When cadmoselite (cadmium selenide) (-0.75% (0001) biaxial strain) is calculated with DFT-PBEsol (remark: without LO-TO splitting), the highest-frequency Γ mode without LO–TO splitting is 187 1/cm.

We ran DFT-PBEsol on Cd2S2SeZn [I-4m2] (-1% (001) biaxial strain) (remark: without LO-TO splitting) and found that its highest-frequency Γ mode without LO–TO splitting is 299 1/cm.